Simulation summary

crystal & system & theory & remark & final-state energy relative to the isolated neutral dangling bond and gas-phase NH3 [eV] \\
\hline
Si dangling bond with mixed back-bonding (two O, one Si) near SiO2-covered Si(110) & 1.4 Å into the amorphous SiO2 from interface 1, total charge 0, reaction: Si• + NH3 → Si-NH2 + H & DFT-HSE06 & one path at one site in one model; the released atom ends up bonded, not free; an end point may not be fully relaxed; the path dips below its end; not checked against measurements & 0.01 \\
a Ge dangling bond (backed by three O) near the interface of GeO2 on Ge(001) & 3.7 Å into the amorphous GeO2 from interface 2, total charge 0, reaction: Ge• + NH3 → Ge-NH2 + H & DFT-HSE06 & one path at one site in one model; the bonds that change differ from those named; an end point may not be fully relaxed; the end is hardly a minimum; the products have a lower arrangement; not checked against measurements & 1.47 \\
trivalent Si center back-bonded to two Si atoms and one O atom near the interface of Si(001)/SiO2/HfO2 & 0.6 Å into the Si from interface 1, the upper (001) face of Si against SiO2, total charge 0, reaction: Si• + NH3 → Si-NH2 + H & DFT-r2SCAN & one path at one site in one model; the bonds that change differ from those named; the released atom ends up bonded, not free; may include a change elsewhere in the stack; the products have a lower arrangement; not checked against measurements & -0.46 \\